{"formula": "KNa2Au2", "sg": "P42/mnm", "xc": "r2SCAN", "phonon-limited resistivity at 300 K along the best direction in r2SCAN [μΩ cm]": 9.74, "ratio of the highest to the lowest resistivity by direction in r2SCAN": 4.55, "phonon-limited resistivity at 77 K by Ziman's formula in r2SCAN [μΩ cm]": 4.66, "rise of the phonon-limited resistivity with temperature at 300 K in r2SCAN [% per K]": 0.339, "Drude lifetime of the electrons at 300 K in r2SCAN [fs]": 19.4, "plasma energy in r2SCAN [eV]": 3.52}
{"formula": "Ti3SnO7", "sg": "P21/m", "case": "(101) face", "xc": "r2SCAN", "surface energy [J/m²]": 0.59}
{"formula": "La3YSb4Te4", "sg": "Pm", "xc": "r2SCAN+rVV10", "field gradient Vzz at Sb [10²¹ V/m²]": -45.73, "asymmetry η of the gradient at Sb": 0.11, "frequency of ¹²¹Sb's highest NQR line [MHz]": 179.7}
{"formula": "NaNi4O5", "sg": "R-3m", "xc": "r2SCAN", "magnetic moment [μB per atom]": 0.00}
{"formula": "CrTaO4", "sg": "Cmmm", "xc": "r2SCAN+U", "remark": "without LO-TO splitting", "highest zone-center phonon [cm⁻¹]": 831}
{"formula": "FeCoNi2", "sg": "Cmcm", "xc": "r2SCAN", "formation energy [eV per atom]": -0.09}
{"formula": "RaBa2SrCe3ThAs8", "sg": "C2/m", "xc": "HSE06", "computed least direct gap [eV]": 0.89}
{"formula": "Zr2Se5S", "sg": "Pm", "xc": "DD-r2SCANH with spin-orbit coupling", "computed band gap [eV]": 1.22}
{"formula": "TbPoF", "sg": "P213", "xc": "r2SCAN", "remark": "4f levels left out", "computed band gap [eV]": 2.51}
{"formula": "Cu2AgSnP7", "sg": "P21/m", "xc": "HSE06", "formation energy [eV per atom]": -0.13}
{"formula": "thallium(I) orthovanadate (Tl3VO4)", "sg": "P63", "xc": "r2SCAN", "change of the mean refractive index with pressure [10⁻³ per GPa]": 176.04, "largest stress-optic coefficient [per TPa]": 43.16, "largest Brillouin figure n⁷p²/ρv [10⁻⁹ m² s/kg]": 1710.2}
{"formula": "WSiP3", "sg": "P-3m1", "xc": "r2SCAN+D4", "density [g/cm³]": 5.67, "energy above competing phases [meV/atom]": -1}